DFT results

When NbSiGeC (R3m) is calculated with PET-OMAD-S (machine-learned potential), the energy of formation is 0.28 eV/atom.

We ran PBE on rock-salt LaSe (Fm-3m) (at 3 GPa) and found that its calculated band gap is 0.00 eV. When LaSe (NaCl type, Fm-3m) at ambient pressure is measured, the band gap is 0 eV (a metal, no gap).

We ran PET-OMat-S (machine-learned potential) on Ruddlesden-Popper Ba2SnO4 (under biaxial strain of -1.5% in the (001) plane) and found that its energy relative to the unstrained cell is 4.313 meV/atom and its mean in-plane stress, positive in tension is -2.775 GPa.

When F4 Ga1 Na1 (I-4m2) is calculated with revPBE, the energy of formation is -2.45 eV/atom.